Relaxed structures from a DFT study of H on O's site in a stack of amorphous HfO2 and amorphous SiO2 between TiN(001) electrodes with 1.7 more O per nm²

They can include metastable forms and reference structures, such as a clean host or a free molecule. Learned potentials proposed many of the starting structures, and made any amorphous part.

A periodic cell (HHf35N65O121Si24Ti65), relaxed in r2SCAN:
311
Lattice="10.79 0 0 0 10.79 0 -0.2897 2.055 31.5144" pbc="T T T"
N 6.375 0.294 0.022
N 5.522 4.411 0.022
N 0.557 7.718 0.006
N 8.854 9.397 0.021
N 2.23 10.216 0.037
Ti 8.444 0.701 0.093
N 3.925 1.941 0.056
N 8.048 2.732 0.076
Ti 3.476 4.012 0.141
N 9.692 5.262 0.067
Ti 0.989 5.682 0.133
Ti 5.108 6.488 0.14
N 7.172 6.885 0.06
Ti 2.633 8.136 0.139
N 4.679 8.545 0.051
Ti 4.317 10.628 0.072
Ti 5.953 2.331 0.161
Ti 6.378 0.253 2.135
N 8.463 0.683 2.104
Ti 10.563 1.095 2.087
N 1.808 1.51 2.077
Ti 3.841 1.9 2.133
N 5.966 2.334 2.126
Ti 8.102 2.77 2.129
N 10.117 3.17 2.089
Ti 1.358 3.539 2.129
N 3.463 3.998 2.119
N 7.619 4.826 2.1
Ti 9.658 5.249 2.119
N 0.967 5.66 2.105
Ti 3.042 6.075 2.122
N 5.129 6.493 2.118
Ti 7.232 6.911 2.119
N 9.274 7.32 2.085
Ti 0.513 7.765 2.134
N 2.624 8.156 2.114
N 6.797 8.981 2.091
Ti 8.866 9.381 2.12
N 0.142 9.818 2.078
Ti 2.198 10.259 2.109
N 4.296 10.638 2.12
Ti 5.579 4.42 2.162
Ti 4.732 8.582 2.15
Ti 8.452 0.684 4.231
N 10.529 1.099 4.237
Ti 5.961 2.328 4.241
N 8.036 2.756 4.248
N 1.383 3.581 4.228
Ti 3.455 4.003 4.225
N 5.545 4.414 4.238
N 9.687 5.245 4.228
Ti 0.983 5.669 4.211
N 3.049 6.078 4.247
Ti 5.117 6.492 4.218
N 7.208 6.904 4.243
N 0.558 7.745 4.224
Ti 2.63 8.151 4.23
N 4.721 8.567 4.241
Ti 6.802 8.989 4.24
N 8.867 9.391 4.224
Ti 4.299 10.644 4.247
N 6.377 11.05 4.241
Ti 1.804 1.508 4.29
N 3.874 1.924 4.252
Ti 10.105 3.164 4.285
Ti 7.625 4.82 4.256
Ti 9.277 7.322 4.258
Ti 0.147 9.819 4.264
N 2.218 10.234 4.255
N 5.952 2.334 6.342
Ti 1.357 3.592 6.338
N 3.453 4.007 6.325
Ti 5.545 4.419 6.314
Ti 9.681 5.251 6.322
N 0.97 5.67 6.348
N 5.133 6.492 6.325
Ti 0.56 7.748 6.321
N 2.645 8.158 6.342
Ti 4.739 8.563 6.326
Ti 8.875 9.39 6.327
N 8.449 0.677 6.356
Ti 10.523 1.085 6.377
N 1.795 1.515 6.382
Ti 3.866 1.937 6.404
Ti 8.022 2.761 6.385
N 10.091 3.168 6.384
N 7.614 4.825 6.362
Ti 3.068 6.083 6.394
Ti 7.196 6.896 6.386
N 9.282 7.318 6.373
N 6.804 8.98 6.385
N 0.149 9.814 6.373
Ti 2.221 10.225 6.402
N 4.301 10.638 6.369
Ti 6.384 11.037 6.351
Ti 8.419 0.642 8.444
Ti 1.743 1.565 8.438
Ti 5.936 2.34 8.414
Ti 10.101 3.216 8.433
N 1.345 3.621 8.449
Ti 3.434 4.028 8.372
N 5.518 4.42 8.366
N 9.69 5.238 8.41
Ti 0.918 5.696 8.433
Ti 5.156 6.498 8.395
N 0.57 7.745 8.432
Ti 2.659 8.154 8.417
N 4.759 8.578 8.401
N 8.887 9.388 8.409
Ti 4.365 10.571 8.383
N 3.85 1.919 8.535
Ti 7.604 4.783 8.451
N 3.062 6.083 8.527
N 7.221 6.895 8.539
Ti 9.335 7.304 8.463
Ti 6.837 9.039 8.524
Ti 0.111 9.76 8.453
N 6.367 11.043 8.473
N 10.523 1.098 8.554
N 8.012 2.74 8.602
N 2.262 10.227 8.701
O 2.894 8.073 10.441
O 8.51 0.683 10.489
O 5.829 2.477 10.467
O 7.574 4.765 10.496
O 5.185 6.453 10.528
O 9.229 7.11 10.533
O 0.191 9.893 10.478
O 1.664 1.905 10.591
O 3.122 4.021 10.564
O 1.007 5.805 10.564
O 7.142 8.901 10.604
Hf 3.853 2.098 10.685
O 10.081 3.042 10.684
Hf 3.255 6.111 10.681
Hf 7.175 6.795 10.724
Hf 7.769 2.765 10.919
Hf 2.152 9.797 11.035
Hf 10.585 0.996 11.088
O 3.961 10.841 11.214
Hf 1.019 3.938 11.385
Hf 10.478 7.066 12.027
Hf 7.9 10.136 12.029
O 1.376 8.185 12.388
O 6.811 1.138 12.474
O 1.31 11.097 12.498
O 10.486 5.042 12.622
O 2.635 5.514 12.623
O 9.43 1.092 12.723
O 3.861 2.153 12.74
O 9.366 8.807 12.741
O 7.968 3.473 12.842
O 7.147 6.665 12.838
O 6.1 9.511 12.936
O 5.092 4.476 13.156
Hf 4.921 11.194 13.193
O 1.392 3.152 13.441
Hf 6.847 4.842 13.811
Hf 2.304 7.173 13.841
O 4.156 7.723 13.862
Hf 3.384 3.92 13.969
Hf 8.047 1.753 14.091
O 10.499 6.979 14.182
Hf 6.124 7.916 14.181
Hf 1.826 1.065 14.297
O 3.342 10.385 14.27
O 8.213 10.405 14.402
Hf 10.645 4.736 14.612
Hf 9.813 8.987 14.752
O 5.945 11.641 14.94
O 9.672 2.944 15.049
O 1.799 5.487 15.034
O 0.201 10.731 14.999
O 3.509 2.101 15.092
O 6.769 3.243 15.176
O 6.063 6.168 15.226
O 1.728 8.386 15.389
O 8.553 5.2 15.477
O 8 8.121 15.466
O 4.205 4.269 15.822
O 5.524 9.094 15.785
Hf 3.531 9.219 16.083
O 8.19 1.463 16.233
O 1.265 2.025 16.22
Hf 5.107 2.303 16.266
Hf 7.128 10.331 16.266
O 3.479 7.057 16.524
Hf 10.247 1.124 16.556
O -0.047 5.321 16.742
O 10.316 7.904 16.694
Hf 8.213 3.516 16.761
Hf 1.402 6.819 16.813
Hf 5.004 5.745 16.869
Hf 8.623 6.726 16.898
O 9.18 10.11 16.935
O 3.127 10.877 16.962
O 6.225 3.917 17.519
O 6.086 11.614 17.533
O 9.869 2.786 17.73
O 6.723 6.791 17.703
Hf 2.236 1.587 17.981
O 4.091 2.561 18.111
O 0.502 11.075 18.118
O 1.471 8.466 18.188
O 6.987 9.364 18.162
O 8.667 4.982 18.26
Hf 10.305 9.226 18.399
O 4.139 9.004 18.541
Hf 0.062 4.307 18.591
O 1.605 5.793 18.623
O 4.471 6.24 18.767
O 9.132 7.475 18.983
O 1.486 3.117 19.071
Hf 5.743 7.961 19.068
O 7.529 2.142 19.203
Hf 5.81 3.092 19.317
Hf 7.027 11.012 19.343
Hf 2.52 9.188 19.716
O 8.999 10.346 19.918
O 2.721 11.331 19.878
Hf 2.94 5.747 20.109
Hf 8.408 5.943 20.118
O 5.321 12.026 20.153
O 0.446 9.309 20.382
O 10.15 4.793 20.544
O 7.029 4.34 20.56
O 4.571 4.5 20.628
O 6.305 6.697 20.63
O 6.301 9.406 20.627
O 3.057 7.598 20.706
Si 3.912 11.716 20.902
Si 10.008 10.043 21.179
Si 5.873 5.256 21.28
O 1.715 5.144 21.571
O 4.133 10.274 21.651
O 3.726 2.153 21.936
O 10.569 11.337 21.931
Si 0.289 4.546 21.95
O 8.409 6.248 22.04
Si 5.68 9.835 22.055
O 0.388 2.976 22.288
O 9.289 9.08 22.27
O 6.53 11.139 22.539
O 5.736 5.223 22.872
Si 0.44 1.549 23.001
O 5.629 8.749 23.236
O 10.356 5.182 23.253
O 1.968 11.891 23.345
Si 3.356 1.897 23.523
O 6.547 2.819 23.489
Si 8.92 5.898 23.517
O 0.64 8.491 23.615
Si 9.811 8.662 23.761
Si 6.222 12.067 23.855
O 3.179 9.225 24.048
Si 6.393 4.333 24.075
O 4.62 11.869 24.14
O 7.861 4.968 24.339
O 9.127 7.304 24.284
O 10.481 12.222 24.426
O 3.175 3.196 24.459
Si 4.604 8.577 24.478
Si 1.747 8.906 24.728
O 4.316 7.016 24.789
O 9.524 9.827 24.837
O 7.105 11.557 25.07
O 5.395 4.275 25.354
Si 10.548 10.937 25.439
O 1.22 10.227 25.476
Si 3.844 3.928 25.764
O 1.949 7.676 25.769
O 5.132 9.196 25.878
Si 3.281 6.797 26.044
O 2.955 5.243 26.059
Si 7.126 11.57 26.698
O 10.217 11.399 26.918
O 7.813 2.185 27.112
O 7.851 10.197 27.139
O 3.758 3.138 27.157
O 5.578 11.699 27.168
O 3.998 7.366 27.391
Si 4.907 8.722 27.444
O 8.15 4.814 27.612
O 8.655 7.498 27.605
O 1.68 12.471 27.62
O 10.157 3.033 27.865
Si 8.569 3.297 28.007
Si 0.106 12.377 28.023
Si 7.896 8.881 28.119
O 6.306 8.477 28.166
O 4.144 9.879 28.309
Si 2.815 2.567 28.367
Si 8.505 6.141 28.539
Si 4.973 11.271 28.612
O 3.903 12.392 29.199
H 8.129 3.038 29.417
O 2.082 3.53 29.404
O 9.769 5.618 29.428
O 8.666 9.292 29.467
O -0.11 11.799 29.484
O 7.313 6.519 29.56
O 6.236 11.095 29.558
Ti 1.588 3.575 31.284
Ti 9.872 5.263 31.265
Ti 8.941 9.361 31.291
Ti -0.145 11.842 31.338
Ti 7.287 6.838 31.389
Ti 6.496 11.054 31.433
N 10.259 3.181 31.493
N 1.119 5.641 31.501
N 2.758 8.129 31.488
